formula	space group	system	functional	remark	result
VFeF6	R-3	ε_biax = -2% in the (0001) plane	MACE-MPA-0 (machine-learned potential)	without LO-TO splitting	top optical phonon 514 cm-1
alpha-Bi	-	-	BEEF-vdW	-	density of states within about 0.2 eV of the Fermi level 0.108 states/eV per atom